DFT results

With r2SCAN ΔSCF on r2SCAN+rVV10 geometries, we obtain for an N atom (in a molecule with no bond to the surface; bonded to C and N; accepting an H bond from O) of intact adsorbed 1,2,4-triazole on OH-terminated amorphous SiO2 (4.1 OH nm⁻²) (adsorption density 0.69 nm⁻²) (remark: its lab check passed, but had no case like this; one small patch, and a learned potential made the glass; the surface is metastable, as it has a lower form) a N 1s binding energy (referenced to the vacuum level of the adsorbate-free surface, calibrated to one measured line) of 405.99 eV.
Calculations on a surface N atom (bonded to 3 Si, and to Hf of the adsorbate; 1.2 Å below the adsorbate-free surface's top heavy atom) beside the adsorbed product of the step N-H* + N-Hf(NMe2)3* → (N)2Hf(NMe2)2* + HNMe2 (earlier: Hf(NMe2)4 binds at N-H and loses NMe2 as HNMe2) on β-Si3N4(0001) with 6.0 NH2 and 6.0 NH per nm² (coverage 0.67 per nm²) with PBEsol ΔSCF on r2SCAN+rVV10 geometries (remark: its lab check passed, but had no case like this; the product may have lower forms) yield a N 1s binding energy (referenced to the vacuum level of the adsorbate-free surface, calibrated to one measured line) of 400.87 eV and an E_B(N 1s) − E_B(substrate N 1s) of 0.32 eV.
With PBEsol ΔSCF on r2SCAN+rVV10 geometries, we obtain for a surface N atom (bonded to 3 Al, and to Al of the adsorbate; 1.7 Å below the adsorbate-free surface's top heavy atom) beside the adsorbed product of the step N-H* + AlMe3 → N-AlMe2* + CH4 on AlN(10-10), with one NH2 on each top Al and one H on each top N (coverage 1.08 per nm²) (remark: its lab check passed, but had no case like this; the product may have lower forms) a N 1s binding energy (referenced to the vacuum level of the adsorbate-free surface, calibrated to one measured line) of 400.98 eV and an E_B(N 1s) − E_B(substrate N 1s) of 0.04 eV.